Within r2SCAN, a neutral Co-on-Fe antisite defect in Fe2Co3 (space group I4/mmm, #139) (25-atom host supercell, Fe-rich regime) (remark: doubtful: it includes the strain energy of another functional's geometry) is found to have a formation enthalpy of 0.76 eV. The (111) surface of UAl3 (space group Pm-3m) (4.9 Å film) was studied in LDA (VWN) (remark: not the ground state), where its DOS near E_F (about ±0.2 eV) equals 1.857 states/eV per atom, its spin polarization near the Fermi level equals 47.48 % and its max. atomic spin moment m_s equals 1.992 Bohr magnetons. Within HSE06, an As substitutional on Se (next to 2 Cd and 2 Zn) in Cd3Zn5S5Se3 (space group Cm, #8) (site fraction 1/6) is found to have a substitution energy of 2.26 eV. Within PBEsol, a (110)-oriented slab of SrLaAgIn (about 8 Å thick, with gallium in place of the outermost indium) is found to have a WF of 3.01 eV. Within PBEsol, a (001)-oriented slab of Ca4PtAu (ca. 11 Å thick, in the ordered crystal's own setting) is found to have a DOS near E_F (about ±0.2 eV) of 0.649 states/eV per atom. Within PET-OMat-S (machine-learned potential), Mg2Ni10As3P (space group C2) is found to have an arithmetic mean of the Voigt and Reuss shear moduli of 44.21 GPa, a polycrystalline Young's modulus (Hill) of 119.8 GPa, a maximum zone-centre vibrational frequency of the computational cell of 403.8 cm⁻¹, an alloy formation enthalpy from the Immm parent compounds MgNi5P2 and MgNi5As2 of 2.991 meV atom⁻¹, a Poisson's ratio (Hill) of 0.354 and a longitudinal sound speed in the polycrystalline material of 5.295 km s⁻¹. Within rMS-RPBEl, TiRu3P2 (space group Pmc21, #26) is found to have a DOS near E_F (about ±0.4 eV) of 0.387 states/eV per atom. V4O9Br (space group Cm, #8) (intermediate pair) was studied in PBEsol+DMFT (remark: doubtful: the result may have an error that comes from the set-up or the analysis), where its largest long-lived d-shell local moment in the paramagnetic state equals 1.697 Bohr magnetons and its highest instantaneous on-site magnetic moment of the d electrons equals 2.159 Bohr magnetons. A (100)-oriented slab of Au5Cu (about 10 Å thick, with zinc in place of the outermost gold) was studied in PBEsol, where its nearest-neighbor distance averaged over all atoms equals 2.605 Å, its vertical distance between the top and bottom atoms equals 8.066 Å and its nearest-neighbor distance between a substituted site and the rest of the film equals 2.589 Å. Within r2SCAN+SOC, ordered Zr1.875Ti0.125Co (space group Imm2, #44) is found to have a DOS near E_F (about ±0.4 eV) of 1.042 states/eV per atom. Within r2SCAN+rVV10, the MgTi4N5(010) surface (space group Immm, #71) (thickness t = 6.3 Å) is found to have a WF of 2.83 eV. Within PBEsol, the (110) surface of LaNi3Zn2 (space group Cmcm) (12.2 Å film) is found to have a computed band gap of 0.00 eV. Within r2SCAN, the Ca2CoTeO6(010) surface (space group P21/c, #14) (thickness t = 11.2 Å) is found to have a surface energy of 1.18 J/m2. The (110) surface of RuRhAlSi (space group F-43m) (10.4 Å film) was studied in HSE06, where its computed band gap equals 0.00 eV. Within MACE-MPA-0 (machine-learned potential), RhIrPt2 (space group F222, #22) is found to have a bulk modulus of 291 GPa. the WPt5(010) surface (space group Cmmm, #65) (thickness t = 5.9 Å) was studied in r2SCAN, where its DOS near E_F (about ±0.2 eV) equals 1.173 states/eV per atom. Within r2SCAN+SOC, a Se substitutional on P in Y8ZnP3Te4 (space group R-3m, #166) (site fraction 1/6) is found to have a DOS near E_F (about ±0.4 eV) of 0.401 states/eV per atom. Within TM, NiAg2Cu5 (space group Pmmm) is found to have a DOS near E_F (about ±0.4 eV) of 0.445 states/eV per atom. UFeGa (space group P-62m, #189) was studied in r2SCAN (remark: doubtful), where its formation energy from the elements equals -0.16 eV atom⁻¹. Within HSE06+D3, a nanosheet of vanadyl difluoride (space group Imm2, #44) (N = 2 layers) is found to have a magnetization M of 0.25 μ_B/atom. A Cd substitutional on Ge in pyrite-type GeN2 (site fraction 1/8) was studied in r2SCAN, where its substitution energy equals 3.72 eV. Within r2SCAN, a Ge substitutional on In in Li2InAlSe4 (space group I-42m, #121) (site fraction 1/4) is found to have a lattice parameter a of 5.681 Å, a c-axis length of 12.06 Å, an average distance from the dopant site to its 4 nearest neighbors of 2.554 Å and an atomic volume change ΔΩ/Ω_0 of -0.459 %. Within PET-OMat-S (machine-learned potential), a neutral Ag monovacancy in Pt3AgZn2 (space group P4/mmm, #123) (24-atom supercell, referenced to the pure elements) is found to have a formation enthalpy of 1.34 eV. the SrLa4Se5(110) surface (space group I4/mmm, #139) (thickness t = 12.1 Å) was studied in HSE06 (remark: doubtful: it includes the strain energy of another functional's geometry), where its surface energy equals 0.50 J/m2. Within PBEsol, Al substituting for Si in CdSiAs2 (space group P-4m2) (1 in 8) is found to have a DOS near E_F (about ±0.4 eV) of 0.251 states/eV per atom. An In substitutional on Nb in NbIr (space group P4/mmm, #123) (site fraction 1/16) was studied in PBEsol, where its substitution energy equals 1.05 eV. TlBO3 (space group R-3c, #167) was studied in LDA, where its electron effective mass equals 0.33 m0. Within HSE06, the ordered Ga0.5Al0.5As(100) surface (space group Imm2, #44) (thickness t = 9.3 Å) (remark: doubtful: this k-mesh is coarse for a metal) is found to have an electron affinity of 4.64 eV. Ba3SrTa2O9 (space group P-3m1, #164) was studied in r2SCAN+D3(BJ), where its computed maximum bandgap in the neighbourhood of the Fermi energy equals 3.977 eV and its computed E_gap (HOMO-LUMO) equals 3.977 eV. Zr2Au2In (space group P42/mnm, #136) was studied in r2SCAN, where its bulk modulus equals 136 GPa. Cu2NiSnO4 (space group P2/m) was studied in BEEF-vdW, where its max. atomic spin moment m_s equals 1.536 Bohr magnetons. LaCrCl3F3 (space group Fmm2, #42) was studied in optB86b-vdW+U+SOC, where its max. atomic spin moment m_s equals 2.986 Bohr magnetons and its magnitude of the largest atomic orbital magnetic moment equals 0.040 Bohr magnetons.